r²SCAN gives Pt₂Ni in C2/m a formation energy of -0.09 eV per atom.
PET-MAD-S 1.6 (machine-learned potential) gives HgAl₈ in I4/mmm a formation energy of 0.07 eV per atom.
MS2 gives MgInCl₅ in Immm a formation energy of -1.38 eV per atom.
PBEsol gives Zr₂Ti₂Au in Cmmm a formation energy of -0.19 eV per atom.
LDA predicts that Mn₂NiSi in I4/mmm has a formation energy of -0.31 eV per atom.
r²SCAN+rVV10 gives LaFe₂Zn₂C in P4/mmm a formation energy of -0.09 eV per atom.
r²SCAN predicts that YVIr2Sb2 in Pmn21 has a formation energy of -0.79 eV per atom.
LDA gives SrCaSe₄ in P4/nbm a formation energy of -1.38 eV per atom.
r²SCAN predicts that TaAlCo₃Ni in R3m (remark: doubtful: it includes the strain energy of another functional's geometry) has a formation energy of -0.20 eV per atom.
rev-vdW-DF2 predicts that HfTaSnTe₆ in P3m1 has a formation energy of -0.37 eV per atom.
r²SCAN gives BaSrYVO₆ in I4̄ a formation energy of -3.24 eV per atom.
PBEsol gives TiWPtCu in Pm a formation energy of -0.23 eV per atom.
MS-PBEl predicts that MgZnSn2As4 in Ama2 (remark: doubtful: it includes the strain energy of another functional's geometry) has a formation energy of -0.22 eV per atom.
rev-vdW-DF2 gives VSnSe₃Te in Cm a formation energy of -0.39 eV per atom.
r²SCAN+SOC predicts that MgLa₂Zn₃ in P4/mmm has a formation energy of -0.23 eV per atom.
r²SCAN gives Sc3CoIn in P63/mmc a formation energy of -0.34 eV per atom.